Computed values

| Compound | Symmetry | System | Theory | Average DOS within approximately ±0.4 eV of the Fermi level [states/eV per atom] |
|---|---|---|---|---|
| Ba<sub>2</sub>Ru<sub>7</sub>O<sub>18</sub> | P-1 | substitutional Ge on the O site (site 3 of 9), 1-in-18 replacement | r2SCAN+rVV10 | 0.560 |
| ordered In<sub>0.5</sub>Ga<sub>1.5</sub>NAs | Cmm2 | substitutional O on the N site, 1-in-8 replacement | HSEsol | 0.074 |